{"formula": "anatase TiO2 co-doped with 4 Mg and 8 Sb on Ti sites per 12 formula units", "case": "lowest arrangement found, stress-free, space group Cm, the ideal anatase cell's axes a ≤ b", "xc": "r2SCAN+rVV10", "remark": "this method missed its lab check", "soft-mode frequency (E ∥ a) [cm-1]": 278, "soft-mode wavenumber along b [cm-1]": 288, "frequency of the soft mode polarized along c [cm-1]": 425, "soft-mode fraction of the ionic dielectric tensor component ε_ion,aa": 0.19, "soft-mode fraction of the ionic dielectric constant along b": 0.37, "Δε_soft/ε_ion along c": 0.27}
{"formula": "CaO:Be (rock salt, 2 Be_Ca in 16 f.u.)", "case": "one quasi-random cell, stress-free, space group P-1, pseudocubic axes a ≤ b ≤ c", "xc": "r2SCAN+rVV10", "remark": "this method missed its lab check", "soft-mode frequency (E ∥ a) [cm-1]": 290, "soft-mode wavenumber along b [cm-1]": 266, "frequency of the soft mode polarized along c [cm-1]": 288, "soft-mode fraction of the ionic dielectric tensor component ε_ion,aa": 0.14, "soft-mode fraction of the ionic dielectric constant along b": 0.16, "Δε_soft/ε_ion along c": 0.19}
{"formula": "MgO:Cd (rock salt, 8 Cd_Mg in 16 f.u.)", "case": "one quasi-random cell, stress-free, space group P1, pseudocubic axes a ≤ b ≤ c", "xc": "r2SCAN+rVV10", "remark": "this method missed its lab check", "soft-mode frequency (E ∥ a) [cm-1]": 132, "soft-mode wavenumber along b [cm-1]": 85, "frequency of the soft mode polarized along c [cm-1]": 85, "soft-mode fraction of the ionic dielectric tensor component ε_ion,aa": 0.23, "soft-mode fraction of the ionic dielectric constant along b": 0.16, "Δε_soft/ε_ion along c": 0.45}
{"formula": "Na/Ta co-doped BaTiO3 perovskite (4 Na replacing Ba and 4 Ta replacing Ti per 8 f.u.)", "case": "one quasi-random cell, stress-free, space group Cc, pseudocubic axes a ≤ b ≤ c", "xc": "PBEsol", "remark": "the same calculation in r2SCAN+rVV10 missed its lab check; the cell is polar, so this may be a frozen ferroelectric's response", "soft-mode frequency (E ∥ a) [cm-1]": 60, "soft-mode wavenumber along b [cm-1]": 62, "frequency of the soft mode polarized along c [cm-1]": 62, "soft-mode fraction of the ionic dielectric tensor component ε_ion,aa": 0.28, "soft-mode fraction of the ionic dielectric constant along b": 0.16, "Δε_soft/ε_ion along c": 0.16}
{"formula": "Zn-substituted CaTiO3 perovskite (1 Zn replacing Ti, 1 O vacancy, 8-f.u. cell)", "case": "lowest arrangement found, stress-free, space group P1, pseudocubic axes a ≤ b ≤ c", "xc": "LDA", "remark": "the same calculation in r2SCAN+rVV10 missed its lab check; the cell is polar, so this may be a frozen ferroelectric's response", "soft-mode frequency (E ∥ a) [cm-1]": 113, "soft-mode wavenumber along b [cm-1]": 55, "frequency of the soft mode polarized along c [cm-1]": 90, "soft-mode fraction of the ionic dielectric tensor component ε_ion,aa": 0.15, "soft-mode fraction of the ionic dielectric constant along b": 0.25, "Δε_soft/ε_ion along c": 0.13}
{"formula": "CaO:Sr (rock salt, 4 Sr_Ca in 16 f.u.)", "case": "one quasi-random cell, stress-free, space group Fmm2, pseudocubic axes a ≤ b ≤ c", "xc": "r2SCAN+rVV10", "remark": "this method missed its lab check", "soft-mode frequency (E ∥ a) [cm-1]": 227, "soft-mode wavenumber along b [cm-1]": 227, "frequency of the soft mode polarized along c [cm-1]": 229, "soft-mode fraction of the ionic dielectric tensor component ε_ion,aa": 0.22, "soft-mode fraction of the ionic dielectric constant along b": 0.22, "Δε_soft/ε_ion along c": 0.57}
{"formula": "MgO:Cd (rock salt, 4 Cd_Mg in 16 f.u.)", "case": "one quasi-random cell, stress-free, space group P1, pseudocubic axes a ≤ b ≤ c", "xc": "LDA", "remark": "the same calculation in r2SCAN+rVV10 missed its lab check", "soft-mode frequency (E ∥ a) [cm-1]": 319, "soft-mode wavenumber along b [cm-1]": 157, "frequency of the soft mode polarized along c [cm-1]": 273, "soft-mode fraction of the ionic dielectric tensor component ε_ion,aa": 0.10, "soft-mode fraction of the ionic dielectric constant along b": 0.10, "Δε_soft/ε_ion along c": 0.14}
{"formula": "rutile TiO2 with 1 Dy for Ti and 1 F for O in 16 formula units", "case": "lowest arrangement found, stress-free, space group Cm, the ideal rutile cell's axes a ≤ b", "xc": "r2SCAN+rVV10", "remark": "this method missed its lab check; the rutile cell can't hold a distortion that may lower it; the cell is polar, so this may be a frozen ferroelectric's response; undoped rutile TiO2 comes out much too soft", "soft-mode frequency (E ∥ a) [cm-1]": 71, "soft-mode wavenumber along b [cm-1]": 71, "frequency of the soft mode polarized along c [cm-1]": 60, "soft-mode fraction of the ionic dielectric tensor component ε_ion,aa": 0.41, "soft-mode fraction of the ionic dielectric constant along b": 0.42, "Δε_soft/ε_ion along c": 0.49}
{"formula": "Y-doped BaZrO3 perovskite with 1 Y on Zr sites and 1 interstitial hydrogen per 8 f.u.", "case": "lowest arrangement found, stress-free, space group P1, pseudocubic axes a ≤ b ≤ c", "xc": "PBEsol", "remark": "the same calculation in r2SCAN+rVV10 missed its lab check; the cell is polar, so this may be a frozen ferroelectric's response", "soft-mode frequency (E ∥ a) [cm-1]": 103, "soft-mode wavenumber along b [cm-1]": 96, "frequency of the soft mode polarized along c [cm-1]": 128, "soft-mode fraction of the ionic dielectric tensor component ε_ion,aa": 0.15, "soft-mode fraction of the ionic dielectric constant along b": 0.12, "Δε_soft/ε_ion along c": 0.15}
{"formula": "superlattice of alternating rutile TiO2 and HfO2 layers in the (101) orientation", "case": "1 and 3 cation planes in turn, stress-free, space group Pc, the ideal rutile cell's axes", "xc": "r2SCAN+rVV10", "remark": "this method missed its lab check; the cell is polar, so this may be a frozen ferroelectric's response; undoped rutile TiO2 comes out much too soft", "soft-mode frequency (E ∥ a) [cm-1]": 224, "soft-mode wavenumber along b [cm-1]": 211, "frequency of the soft mode polarized along c [cm-1]": 258, "soft-mode fraction of the ionic dielectric tensor component ε_ion,aa": 0.27, "soft-mode fraction of the ionic dielectric constant along b": 0.10, "Δε_soft/ε_ion along c": 0.18}
{"formula": "Ruddlesden-Popper Ba4Hf3O10", "case": "(001) film at -2% biaxial strain, space group Cmce, the ideal Ruddlesden-Popper cell's axes a ≤ b", "xc": "r2SCAN+rVV10", "remark": "this method missed its lab check; r2SCAN+rVV10 missed a lab check of how strain shifts anatase's soft mode", "soft-mode frequency (E ∥ a) [cm-1]": 122, "soft-mode wavenumber along b [cm-1]": 122, "frequency of the soft mode polarized along c [cm-1]": 135, "soft-mode fraction of the ionic dielectric tensor component ε_ion,aa": 0.10, "soft-mode fraction of the ionic dielectric constant along b": 0.10, "Δε_soft/ε_ion along c": 0.20}
{"formula": "TiO2 in the rutile structure with Ti partially replaced by Mg and W (1 and 1, respectively, in 16 formula units)", "case": "lowest arrangement found, stress-free, space group Fmm2, the ideal rutile cell's axes a ≤ b", "xc": "PBEsol", "remark": "the same calculation in r2SCAN+rVV10 missed its lab check; functionals disagree on how polar it is; the cell is polar, so this may be a frozen ferroelectric's response; undoped rutile TiO2 comes out much too soft", "soft-mode frequency (E ∥ a) [cm-1]": 34, "soft-mode wavenumber along b [cm-1]": 34, "frequency of the soft mode polarized along c [cm-1]": 50, "soft-mode fraction of the ionic dielectric tensor component ε_ion,aa": 0.44, "soft-mode fraction of the ionic dielectric constant along b": 0.44, "Δε_soft/ε_ion along c": 0.62}
{"formula": "(001)-oriented BaTiO3/BaZrO3 perovskite superlattice", "case": "3 and 1 cation planes in turn, stress-free, space group Pmc21, pseudocubic axes a ≤ b", "xc": "LDA", "remark": "the same calculation in r2SCAN+rVV10 missed its lab check; the cell is polar, so this may be a frozen ferroelectric's response", "soft-mode frequency (E ∥ a) [cm-1]": 163, "soft-mode wavenumber along b [cm-1]": 163, "frequency of the soft mode polarized along c [cm-1]": 144, "soft-mode fraction of the ionic dielectric tensor component ε_ion,aa": 0.17, "soft-mode fraction of the ionic dielectric constant along b": 0.17, "Δε_soft/ε_ion along c": 0.60}
{"formula": "rutile-structured TiO2 with 1 neodymium substituted for titanium and 1 interstitially incorporated hydrogen per 16 formula units", "case": "lowest arrangement found, stress-free, space group P1, the ideal rutile cell's axes a ≤ b", "xc": "r2SCAN+rVV10", "remark": "this method missed its lab check; the rutile cell is partly reconstructed; the rutile cell can't hold a distortion that may lower it; the cell is polar, so this may be a frozen ferroelectric's response; undoped rutile TiO2 comes out much too soft", "soft-mode frequency (E ∥ a) [cm-1]": 113, "soft-mode wavenumber along b [cm-1]": 54, "frequency of the soft mode polarized along c [cm-1]": 72, "soft-mode fraction of the ionic dielectric tensor component ε_ion,aa": 0.12, "soft-mode fraction of the ionic dielectric constant along b": 0.18, "Δε_soft/ε_ion along c": 0.15}
{"formula": "La/Ga co-doped BaTiO3 perovskite (2 La replacing Ba and 2 Ga replacing Ti per 8 f.u.)", "case": "one quasi-random cell, stress-free, space group Cm, pseudocubic axes a ≤ b ≤ c", "xc": "r2SCAN+rVV10", "remark": "this method missed its lab check; the cell is polar, so this may be a frozen ferroelectric's response", "soft-mode frequency (E ∥ a) [cm-1]": 75, "soft-mode wavenumber along b [cm-1]": 147, "frequency of the soft mode polarized along c [cm-1]": 147, "soft-mode fraction of the ionic dielectric tensor component ε_ion,aa": 0.49, "soft-mode fraction of the ionic dielectric constant along b": 0.14, "Δε_soft/ε_ion along c": 0.14}
{"formula": "Sr5Sn4O13 in the Ruddlesden-Popper structure", "case": "stress-free, space group Cmc21, the ideal Ruddlesden-Popper cell's axes a ≤ b", "xc": "PBEsol", "remark": "the same calculation in r2SCAN+rVV10 missed its lab check", "soft-mode frequency (E ∥ a) [cm-1]": 144, "soft-mode wavenumber along b [cm-1]": 144, "frequency of the soft mode polarized along c [cm-1]": 150, "soft-mode fraction of the ionic dielectric tensor component ε_ion,aa": 0.14, "soft-mode fraction of the ionic dielectric constant along b": 0.14, "Δε_soft/ε_ion along c": 0.20}
{"formula": "Y/Al co-doped BaTiO3 perovskite (2 Y replacing Ba and 2 Al replacing Ti per 8 f.u.)", "case": "one quasi-random cell, stress-free, space group Cm, pseudocubic axes a ≤ b ≤ c", "xc": "PBEsol", "remark": "the same calculation in r2SCAN+rVV10 missed its lab check; the cell is polar, so this may be a frozen ferroelectric's response; its symmetry isn't settled", "soft-mode frequency (E ∥ a) [cm-1]": 101, "soft-mode wavenumber along b [cm-1]": 101, "frequency of the soft mode polarized along c [cm-1]": 90, "soft-mode fraction of the ionic dielectric tensor component ε_ion,aa": 0.17, "soft-mode fraction of the ionic dielectric constant along b": 0.17, "Δε_soft/ε_ion along c": 0.13}
{"formula": "Sr/Zr co-doped BaTiO3 perovskite (4 Sr replacing Ba and 4 Zr replacing Ti per 8 f.u.)", "case": "one quasi-random cell, stress-free, space group P1, pseudocubic axes a ≤ b ≤ c", "xc": "LDA", "remark": "the same calculation in r2SCAN+rVV10 missed its lab check; the cell is polar, so this may be a frozen ferroelectric's response", "soft-mode frequency (E ∥ a) [cm-1]": 62, "soft-mode wavenumber along b [cm-1]": 69, "frequency of the soft mode polarized along c [cm-1]": 179, "soft-mode fraction of the ionic dielectric tensor component ε_ion,aa": 0.23, "soft-mode fraction of the ionic dielectric constant along b": 0.17, "Δε_soft/ε_ion along c": 0.15}
{"formula": "(In, Cl) co-doped rutile TiO2 with 1 In replacing Ti and 1 Cl replacing O in 16 formula units", "case": "lowest arrangement found, stress-free, space group Cm, the ideal rutile cell's axes a ≤ b", "xc": "r2SCAN+rVV10", "remark": "this method missed its lab check; the rutile cell can't hold a distortion that may lower it; the cell is polar, so this may be a frozen ferroelectric's response; undoped rutile TiO2 comes out much too soft", "soft-mode frequency (E ∥ a) [cm-1]": 101, "soft-mode wavenumber along b [cm-1]": 101, "frequency of the soft mode polarized along c [cm-1]": 47, "soft-mode fraction of the ionic dielectric tensor component ε_ion,aa": 0.15, "soft-mode fraction of the ionic dielectric constant along b": 0.19, "Δε_soft/ε_ion along c": 0.57}
{"formula": "rutile-structured TiO2 with 1 indium substituted for titanium and 1 interstitially incorporated hydrogen per 16 formula units", "case": "lowest arrangement found, stress-free, space group P1, the ideal rutile cell's axes a ≤ b", "xc": "r2SCAN+rVV10", "remark": "this method missed its lab check; the rutile cell can't hold a distortion that may lower it; the cell is polar, so this may be a frozen ferroelectric's response; undoped rutile TiO2 comes out much too soft", "soft-mode frequency (E ∥ a) [cm-1]": 56, "soft-mode wavenumber along b [cm-1]": 62, "frequency of the soft mode polarized along c [cm-1]": 56, "soft-mode fraction of the ionic dielectric tensor component ε_ion,aa": 0.10, "soft-mode fraction of the ionic dielectric constant along b": 0.12, "Δε_soft/ε_ion along c": 0.22}
{"formula": "perovskite phase of PbTiO3", "case": "(110) film at -2% biaxial strain, space group Pm, pseudocubic axes a ≤ b", "xc": "r2SCAN+rVV10", "remark": "this method missed its lab check; the cell is polar, so this may be a frozen ferroelectric's response; r2SCAN+rVV10 missed a lab check of how strain shifts anatase's soft mode", "soft-mode frequency (E ∥ a) [cm-1]": 80, "soft-mode wavenumber along b [cm-1]": 80, "frequency of the soft mode polarized along c [cm-1]": 74, "soft-mode fraction of the ionic dielectric tensor component ε_ion,aa": 0.76, "soft-mode fraction of the ionic dielectric constant along b": 0.26, "Δε_soft/ε_ion along c": 0.81}
{"formula": "Al-doped SrZrO3 perovskite with 1 Al on Zr sites and 1 interstitial hydrogen per 8 f.u.", "case": "lowest arrangement found, stress-free, space group P1, pseudocubic axes a ≤ b ≤ c", "xc": "PBEsol", "remark": "the same calculation in r2SCAN+rVV10 missed its lab check; the cell is polar, so this may be a frozen ferroelectric's response", "soft-mode frequency (E ∥ a) [cm-1]": 57, "soft-mode wavenumber along b [cm-1]": 57, "frequency of the soft mode polarized along c [cm-1]": 66, "soft-mode fraction of the ionic dielectric tensor component ε_ion,aa": 0.12, "soft-mode fraction of the ionic dielectric constant along b": 0.14, "Δε_soft/ε_ion along c": 0.10}
{"formula": "anatase TiO2 co-doped with 2 Mg and 4 Sb on Ti sites per 12 formula units", "case": "lowest arrangement found, stress-free, space group P-1, the ideal anatase cell's axes a ≤ b", "xc": "LDA", "remark": "the same calculation in r2SCAN+rVV10 missed its lab check", "soft-mode frequency (E ∥ a) [cm-1]": 273, "soft-mode wavenumber along b [cm-1]": 104, "frequency of the soft mode polarized along c [cm-1]": 389, "soft-mode fraction of the ionic dielectric tensor component ε_ion,aa": 0.27, "soft-mode fraction of the ionic dielectric constant along b": 0.19, "Δε_soft/ε_ion along c": 0.11}
{"formula": "perovskite BaTiO3", "case": "(001) film clamped to the lattice of LaNiO3, space group P4mm, pseudocubic axes a ≤ b", "xc": "LDA", "remark": "the same calculation in r2SCAN+rVV10 missed its lab check; the cell is polar, so this may be a frozen ferroelectric's response; r2SCAN+rVV10 missed a lab check of how strain shifts anatase's soft mode", "soft-mode frequency (E ∥ a) [cm-1]": 186, "soft-mode wavenumber along b [cm-1]": 186, "frequency of the soft mode polarized along c [cm-1]": 170, "soft-mode fraction of the ionic dielectric tensor component ε_ion,aa": 0.10, "soft-mode fraction of the ionic dielectric constant along b": 0.10, "Δε_soft/ε_ion along c": 0.61}
{"formula": "TiO2 in the rutile structure with Ti partially replaced by Zn and Sb (4 and 8, respectively, in 12 formula units)", "case": "lowest arrangement found, stress-free, space group P42/mnm, the ideal rutile cell's axes a ≤ b", "xc": "r2SCAN+rVV10", "remark": "this method missed its lab check; undoped rutile TiO2 comes out much too soft", "soft-mode frequency (E ∥ a) [cm-1]": 174, "soft-mode wavenumber along b [cm-1]": 174, "frequency of the soft mode polarized along c [cm-1]": 458, "soft-mode fraction of the ionic dielectric tensor component ε_ion,aa": 0.23, "soft-mode fraction of the ionic dielectric constant along b": 0.23, "Δε_soft/ε_ion along c": 0.85}
{"formula": "Ruddlesden-Popper Sr4Ti3O10 with 1 Ba for Sr in 2 formula units", "case": "stress-free, space group Amm2, the ideal Ruddlesden-Popper cell's axes a ≤ b", "xc": "r2SCAN+rVV10", "remark": "this method missed its lab check", "soft-mode frequency (E ∥ a) [cm-1]": 54, "soft-mode wavenumber along b [cm-1]": 54, "frequency of the soft mode polarized along c [cm-1]": 186, "soft-mode fraction of the ionic dielectric tensor component ε_ion,aa": 0.42, "soft-mode fraction of the ionic dielectric constant along b": 0.42, "Δε_soft/ε_ion along c": 0.22}
{"formula": "anatase TiO2 with 1 Zn for Ti and 1 interstitial Zn in 16 formula units", "case": "lowest arrangement found, stress-free, space group Pmm2, the ideal anatase cell's axes a ≤ b", "xc": "LDA", "remark": "the same calculation in r2SCAN+rVV10 missed its lab check; functionals give different space groups; the cell is polar, so this may be a frozen ferroelectric's response", "soft-mode frequency (E ∥ a) [cm-1]": 54, "soft-mode wavenumber along b [cm-1]": 220, "frequency of the soft mode polarized along c [cm-1]": 328, "soft-mode fraction of the ionic dielectric tensor component ε_ion,aa": 0.31, "soft-mode fraction of the ionic dielectric constant along b": 0.16, "Δε_soft/ε_ion along c": 0.17}